First-principles data

amorphous InGaZnO_x (In/Ga/Zn molar ratio 2/1/1), O atom (neighbours Ga at 1.82 Å (which has 4 O), In at 2.07 Å (5 O), In at 2.17 Å (5 O)), undefected host, quenched structure no. 5 by r2SCAN meta-GGA (remark: not checked against measurements; a learned potential made the glass) → initial-state ΔBE(O 1s) vs. the O mean in the defect-free film -0.07 eV
a-InGaZnO$_4$ (cooling rate 270 K/ps), O atom (bonded to 2 Ga and 1 Zn; 3.79 Å from the defect) at an O vacancy (charge 0; the missing O was bonded to 2 In and 1 Ga; nearest metals Ga at 1.1 Å, In at 2.0 Å, In at 3.0 Å, Zn at 3.2 Å and In at 3.6 Å) by r2SCAN meta-GGA (remark: not checked against measurements; a learned potential made the glass; includes a lasting rearrangement of the glass; with the core hole its sign may differ) → initial-state ΔBE(O 1s) vs. the O mean in the defect-free film -0.15 eV, initial-state O 1s core-level binding energy shift relative to the same atom in the defect-free structure -0.18 eV
amorphous In-Ga oxide (In:Ga = 3:1), O atom (neighbours Ga at 1.90 Å (which has 3 O), Ga at 2.14 Å (4 O), In at 2.19 Å (6 O), In at 2.37 Å (6 O); 2.61 Å from the defect) at an O vacancy (charge 0; the missing O was bonded to 1 In and 2 Ga; nearest metals Ga at 1.6 Å, Ga at 1.9 Å, In at 2.0 Å, Ga at 3.2 Å and In at 3.2 Å) by r2SCAN meta-GGA (remark: not checked against measurements; a learned potential made the glass; with the core hole its sign may differ) → initial-state ΔBE(O 1s) vs. the O mean in the defect-free film 0.20 eV, initial-state O 1s core-level binding energy shift relative to the same atom in the defect-free structure 0.30 eV
amorphous InGaZnO_x (In/Ga/Zn molar ratio 10/1/1), O atom (bonded to 4 In; 3.42 Å from the defect) at interstitial H (charge +1; as a hydroxyl; nearest metals In at 2.5 Å, In at 2.7 Å, Ga at 2.7 Å, In at 2.8 Å and In at 2.9 Å) by r2SCAN meta-GGA (remark: not checked against measurements; a learned potential made the glass; includes a lasting rearrangement of the glass; without the cell's charged background, about 0.2 eV higher per unit of positive charge; with the core hole its sign may differ) → initial-state ΔBE(O 1s) vs. the O mean in the defect-free film -0.14 eV, initial-state O 1s core-level binding energy shift relative to the same atom in the defect-free structure 0.07 eV